Simulation summary

rev-vdW-DF2 run on CrTeO6 (Pmn21), on the lattice of MoTeO6 (remark: doubtful) finished: calculated bandgap energy = 0.00 eV
LDA run on YHf2Ta (Pmm2), -2.4% biaxial strain in the (001) plane finished: density of states within about 0.2 eV of the Fermi energy = 1.133 states/eV per atom
HSE06 run on PbLiKN2 (No. 115) finished: calculated bandgap energy = 0.81 eV
GLLB-SC run on Mo2S3Se, sheet finished: effective mass of electrons = 0.50 m_0
r2SCAN run on NbAlCSi (No. 160) finished: density of states within about 0.2 eV of the Fermi energy = 0.265 states/eV per atom, ⟨vF⟩ = 6.132 10⁵ m/s
AM05 run on Au2Ag3Zr3 (No. 25) (remark: doubtful: it includes the strain energy of another functional's geometry) finished: formation energy from the elements = -0.16 eV atom⁻¹
PET-OMAD-S (machine-learned potential) run on InGaPSb (R3m), -0.5% biaxial strain in the (0001) plane finished: V/N = 26.7 Å³/atom
rev-vdW-DF2 run on ScGe2SbS5 (No. 156) finished: density ρ = 4.080 g/cm³, mean NN distance = 2.629 Å, lattice constant a = 3.808 Å, c = 15.30 Å, average first-shell bond length around the S site = 2.705 Å
PBE run on MoTe2, sheet, -0.75% uniaxial strain in its plane, at right angles to a shortest lattice vector finished: lattice constant a = 3.468 Å, b lattice parameter = 6.314 Å, mean NN distance = 2.742 Å, thickness d from the bottommost to the topmost atom = 4.135 Å, minimum first-shell coordination distance d_min of Mo = 2.701 Å, distance from molybdenum to the furthest atom in its first coordination sphere = 2.875 Å
PBE run on CuPt-ordered Ga2AsSb (R3m), -3% uniaxial strain along [1-100], other dimensions held finished: density of states within about 0.2 eV of the Fermi energy = 0.029 states/eV per atom, strain-induced change in total energy = 8.044 meV per atom, longitudinal stress in uniaxial tension (+) or compression (−) = -3.131 GPa
PET-OMAD-S (machine-learned potential) run on SbNbTe4 (No. 74) finished: GH = 12.70 GPa, Young's modulus (Voigt–Reuss–Hill average) = 32.48 GPa, VRH Poisson's ratio = 0.279, longitudinal sound velocity vl (polycrystalline) = 2.517 km/s, transverse acoustic velocity vT in polycrystalline form = 1.394 km/s, elastic Debye temperature θD = 147.7 K
PBE+U run on Eu3Ba2Ge7 (No. 189) finished: formation energy from the elements = -0.58 eV atom⁻¹